First-principles data

[GGA-PBEsol] SrPt2P2 in #139 (remark: without LO-TO splitting): top zone-centre optical mode = 308 cm-1
[GGA-PBEsol] CrPtAl in #194 (remark: not the ground state; without LO-TO splitting): top zone-centre optical mode = 351 cm-1
[PET-MAD-S 1.6 (machine-learned potential)] BaPdSn2 in #63 (remark: without LO-TO splitting): top zone-centre optical mode = 157 cm-1
[HSE06] AgCu2AsSe4 in #121 (remark: without LO-TO splitting): top zone-centre optical mode = 273 cm-1
[PET-OMat-S (machine-learned potential)] ZnCoAl4O8 in F-43m (remark: without LO-TO splitting): top zone-centre optical mode = 742 cm-1
[LDA] tetragonal CHN in I4mm (remark: without LO-TO splitting): top zone-centre optical mode = 2878 cm-1
[MACE-MPA-0 (machine-learned potential)] MnCu2B4 in #71 (remark: doubtful: it relaxed to a cell whose proportions differ from the given one's by over 8%; without LO-TO splitting): top zone-centre optical mode = 677 cm-1
[PET-OMat-S (machine-learned potential)] Pt5Ni4Au in P4/mmm (remark: without LO-TO splitting): top zone-centre optical mode = 235 cm-1
[rVV10] C12H12S4 in #14, at p = 3 GPa (remark: without LO-TO splitting): top zone-centre optical mode = 3048 cm-1
[r²SCAN+D3(BJ)] C34H28N4 in #12, at p = 3 GPa (remark: without LO-TO splitting): top zone-centre optical mode = 3269 cm-1
[r²SCAN+D3(BJ)] C28H12F4N4O2S2 in #2 (remark: without LO-TO splitting): top zone-centre optical mode = 3209 cm-1
[r²SCAN+D3(BJ)] C4H3BrN2 in #14, at p = 6 GPa (remark: without LO-TO splitting): top zone-centre optical mode = 3242 cm-1
[MACE-MPA-0 (machine-learned potential)] LuGeSi in #63 (remark: without LO-TO splitting): top zone-centre optical mode = 367 cm-1
[SevenNet-l3i5 (machine-learned potential)] Eu3Mg4Y in #123 (remark: without LO-TO splitting): top zone-centre optical mode = 169 cm-1
[EAM (force field)] Ni2AgAl5 in #44 (remark: doubtful: it relaxed to a cell whose proportions differ from the given one's by over 8%; without LO-TO splitting): top zone-centre optical mode = 296 cm-1
[HISS] Ta2CrCo in #123 (remark: without LO-TO splitting): top zone-centre optical mode = 330 cm-1
[PET-MAD-S 1.6 (machine-learned potential)] Sc4CSeS in #74 (remark: without LO-TO splitting): top zone-centre optical mode = 478 cm-1
[GGA-PBEsol] AgGaClBr3 in #1 (remark: without LO-TO splitting): top zone-centre optical mode = 338 cm-1
[GGA-PBEsol] CoPt4Zn in #123 (remark: without LO-TO splitting): top zone-centre optical mode = 251 cm-1
[PET-MAD-S 1.6+D3(BJ) (machine-learned potential)] Be2Zn3S5 in #160 (remark: without LO-TO splitting): top zone-centre optical mode = 642 cm-1
[MACE-MPA-0 (machine-learned potential)] CoPt2Pd5 in #139 (remark: without LO-TO splitting): top zone-centre optical mode = 206 cm-1
[HSE06] MgAuZn2Ge in #107 (remark: without LO-TO splitting): top zone-centre optical mode = 233 cm-1
[PET-OMAD-S (machine-learned potential)] Hf2ScN in #160 (remark: without LO-TO splitting): top zone-centre optical mode = 511 cm-1
[LDA] CuAuNiSn2 in #156 (remark: without LO-TO splitting): top zone-centre optical mode = 222 cm-1